{"formula": "KAuTe", "sg": "P63/mmc", "case": "(0001) surface", "xc": "r²SCAN+rVV10", "surface energy σ [J/m^2]": 0.48}
{"formula": "antiperovskite La3SnC", "case": "(2 1 1) surface", "xc": "r²SCAN+rVV10", "remark": "perhaps lowered by a distortion", "surface energy σ [J/m^2]": 1.08}
{"formula": "K2Zn3O4", "sg": "C2/c", "case": "(1 1 0) surface", "xc": "r²SCAN+rVV10", "surface energy σ [J/m^2]": 0.63}
{"formula": "Ba2CuSi", "sg": "Cmcm", "case": "(3 1 0) surface", "xc": "DFT-r2SCAN", "surface energy σ [J/m^2]": 0.39}
{"formula": "PdHg2", "sg": "P4/mmm", "case": "(1 1 0) surface", "xc": "DFT-r2SCAN", "surface energy σ [J/m^2]": 0.74}
{"formula": "K3W2Co4As6", "sg": "C2/m", "case": "(001) surface", "xc": "DFT-r2SCAN", "surface energy σ [J/m^2]": 0.46}
{"formula": "RbIr2As2", "sg": "I4/mmm", "case": "(0 0 1) surface, alternative slab cut", "xc": "DFT-r2SCAN", "surface energy σ [J/m^2]": 0.51}
{"formula": "CaAu12Pb3Bi2", "sg": "Imm2", "case": "(0 1 0) surface", "xc": "DFT-r2SCAN", "surface energy σ [J/m^2]": 0.67}
{"formula": "La3Tl5", "sg": "Cmcm", "case": "(111) surface, another cut", "xc": "DFT-r2SCAN", "surface energy σ [J/m^2]": 0.77}
{"formula": "WTc2Ga", "sg": "Fm-3m", "case": "(1 1 0) surface", "xc": "r²SCAN+rVV10", "surface energy σ [J/m^2]": 2.91}
{"formula": "AcPdGaSi2", "sg": "I4mm", "case": "(1 0 0) surface", "xc": "DFT-r2SCAN", "surface energy σ [J/m^2]": 0.96}
{"formula": "ThPt2", "sg": "I4/mmm", "case": "(0 0 1) surface", "xc": "r²SCAN+rVV10", "surface energy σ [J/m^2]": 1.39}
{"formula": "VMn", "sg": "P4/nmm", "case": "(1 0 2) surface, nonmagnetic calculation", "xc": "DFT-PBE", "surface energy σ [J/m^2]": 2.87}
{"formula": "BaAgAs", "sg": "P63/mmc", "case": "(10-13) surface", "xc": "DFT-r2SCAN", "surface energy σ [J/m^2]": 0.71}
{"formula": "A15 Ta3Sn", "case": "(1 0 0) surface", "xc": "DFT-r2SCAN", "surface energy σ [J/m^2]": 2.26}
{"formula": "ScBe5", "sg": "P6/mmm", "case": "(20-21) surface", "xc": "DFT-r2SCAN", "surface energy σ [J/m^2]": 2.50}
{"formula": "HfZr2", "sg": "Cmcm", "case": "(001) surface", "xc": "DFT-r2SCAN", "surface energy σ [J/m^2]": 1.82}
{"formula": "MgCl2", "sg": "P42/nmc", "case": "(1 0 0) surface", "xc": "r²SCAN+rVV10", "surface energy σ [J/m^2]": 0.18}
{"formula": "Hf4CS", "sg": "P63/mmc", "case": "(10-12) surface", "xc": "DFT-r2SCAN", "surface energy σ [J/m^2]": 2.12}
{"formula": "HfNiPb", "sg": "F-43m", "case": "(100) surface, no spin", "xc": "r²SCAN+rVV10", "surface energy σ [J/m^2]": 2.06}
{"formula": "AcO", "sg": "Fm-3m", "case": "(1 1 1) surface", "xc": "DFT-PBE", "surface energy σ [J/m^2]": 0.60}
{"formula": "Mg2BeCl6", "sg": "P-31m", "case": "(0001) surface", "xc": "r²SCAN+rVV10", "surface energy σ [J/m^2]": 0.10}
{"formula": "WNiP", "sg": "Pnma", "case": "(1 1 2) surface, nonmagnetic calculation", "xc": "DFT-r2SCAN", "surface energy σ [J/m^2]": 1.29}
{"formula": "Pt11Bi", "sg": "C2/m", "case": "(001) surface", "xc": "r²SCAN+rVV10", "surface energy σ [J/m^2]": 1.10}
{"formula": "HgTiTe2", "sg": "P63/mmc", "case": "(0001) surface, alternative slab cut", "xc": "DFT-r2SCAN", "surface energy σ [J/m^2]": 0.17}
{"formula": "VOF3", "sg": "Cc", "case": "(2 0 -1) surface", "xc": "r²SCAN+rVV10", "surface energy σ [J/m^2]": 0.23}
{"formula": "CuAu-I-type MnNi", "case": "(0 0 1) surface", "xc": "DFT-PBE", "surface energy σ [J/m^2]": 2.45}
{"formula": "Pd5TlAs", "sg": "P4/mmm", "case": "(0 0 1) surface", "xc": "r²SCAN+rVV10", "surface energy σ [J/m^2]": 1.48}
{"formula": "1T'''-MoS2", "case": "(11-20) surface", "xc": "r²SCAN+rVV10", "surface energy σ [J/m^2]": 0.66}
{"formula": "CsFe(CN)3", "sg": "Fm-3m", "case": "(1 0 0) surface, nonmagnetic calculation", "xc": "r²SCAN+rVV10", "remark": "may be polar", "surface energy σ [J/m^2]": 0.70}
{"formula": "Ca2Si", "sg": "P63/mmc", "case": "(11-22) surface", "xc": "DFT-r2SCAN", "surface energy σ [J/m^2]": 0.83}
{"formula": "NiPo", "sg": "P63/mmc", "case": "(11-20) surface, nonmagnetic calculation", "xc": "r²SCAN+rVV10", "surface energy σ [J/m^2]": 0.70}